Computed values

Calculations on a copper interstitial in cubic diamond (carbon) (charge +1, no free-carrier scattering, 1e20 defects/cm³) with HSE06 (partly with r2SCAN force constants) + T-matrix and Boltzmann transport (remark: the same calculation in r2SCAN missed its lab check on dopants that give free carriers; may not be converged in the phonon mesh; from a small supercell, whose images affect the defect strongly) yield a relative decrease in lattice thermal conductivity κ_L at room temperature of 89 % and an excess thermal resistivity at room temperature of 3.0 m K/kW. Calculations on chlorine incorporated on the carbon sublattice in 3C-carborundum (F-43m) (charge +3, no free-carrier scattering, 1e20 defects/cm³) with r2SCAN + T-matrix and Boltzmann transport (remark: this method missed its lab check on dopants that give free carriers; the defect's scattering is probably a little low; may not be converged in the phonon mesh) yield a relative decrease in lattice thermal conductivity κ_L at room temperature of 48 % and an excess thermal resistivity at room temperature of 1.9 m K/kW. Calculations on hydrogen incorporated on the arsenic sublattice in zinc-blende gallium monoarsenide (F-43m) (charge +2, H relaxed off the site, no free-carrier scattering, 1e20 defects/cm³) with HSE06 (partly with r2SCAN force constants) + T-matrix and Boltzmann transport (remark: the same calculation in r2SCAN missed its lab check on dopants that give free carriers; the defect's scattering is probably a little low; rough, as an atom is too loosely held to be harmonic) yield a relative decrease in lattice thermal conductivity κ_L at room temperature of 68 % and an excess thermal resistivity at room temperature of 45 m K/kW. With HSE06 (partly with r2SCAN force constants) + T-matrix and Boltzmann transport, we obtain for titanium incorporated on the aluminum sublattice in 2H-aluminium nitride (charge +1, no free-carrier scattering, 1e20 defects/cm³, averaged over directions) (remark: the same calculation in r2SCAN missed its lab check on dopants that give free carriers; the defect's scattering is probably a little low) a relative decrease in lattice thermal conductivity κ_L at room temperature of 33 % and an excess thermal resistivity at room temperature of 1.4 m K/kW.